First-principles data

BaAuAl2Ge [I4mm], (100) surface, 6.6 Å film / r²SCAN / E_vac − EF: 3.49 eV
(100) GaAu2La2 surface [P4/mbm, no. 127], 3.9 Å thick layer / TASK / E_vac − EF: 2.96 eV